DFT results

[HSE] wurtzite AlN (P63mc), Si on Al's site next to interstitial N, charge -1, spin 1/2, about C1 symmetry, nucleus: N with 3 Al at 1.84 to 1.95 Å and 1 Si at 1.85 Å, 1.85 Å from the atom with the most spin (remark: this charge is never the stable one): ¹⁴N Fermi contact hyperfine constant = 32.9 MHz, ¹⁴N anisotropic hyperfine constant b (A∥ = a + 2b) = 2.93 MHz, spin density integrated over the atom's Voronoi cell = 0.071 electrons, PAW-sphere s spin population of the atom = 0.011 electrons, p-projected spin magnetization within the atom's PAW sphere = 0.035 electrons
[HSE] h-BN (P63/mmc), N_B-Mg_B associate, at the measured lattice, charge +2, spin 1/2, about C1 symmetry, nucleus: N with 2 B at 1.39 to 1.42 Å and 1 Mg at 1.94 Å, 2.66 Å from the atom with the most spin: ¹⁴N Fermi contact hyperfine constant = 31.3 MHz, ¹⁴N anisotropic hyperfine constant b (A∥ = a + 2b) = 8.53 MHz, ¹⁴N nuclear quadrupole coupling constant = -1.81 MHz, nuclear quadrupole coupling asymmetry η = 0.62, spin density integrated over the atom's Voronoi cell = 0.160 electrons, PAW-sphere s spin population of the atom = 0.013 electrons
[r2SCAN on HSE06 geometries] GaN, O_N-Mn_Ga associate, charge +1, spin 2, about Cs symmetry, nucleus: N with 1 Mn at 1.93 Å and 3 Ga at 1.97 to 1.98 Å, 1.93 Å from the atom with the most spin (remark: in a test radical the isotropic part was over 25% off the all-electron value): ¹⁴N Fermi contact hyperfine constant = -2.00 MHz, ¹⁴N anisotropic hyperfine constant b (A∥ = a + 2b) = -1.43 MHz